We ran rev-vdW-DF2 on CoCp(CO)2 adsorbed on Co/Si-terminated CoSi(100) precovered with 20.5 Co per nm² (supercell area of 1.56 nm²) (remark: a pose with a barely broken bond is lower; an adsorbed state may be short-lived; it may split as it lands) and found that its shortest adsorbate-surface Co-Co bond length is 2.35 Å, its shortest C-Co distance (adsorbate C, surface Co) is 1.95 Å, its shortest O-Co distance (adsorbate O, surface Co) is 2.09 Å, its longest carbon-carbon bond length in the adsorbate is 1.50 Å, its longest Co-C bond length in the adsorbate is 2.24 Å and its longest C-O bond length in the adsorbate is 1.24 Å.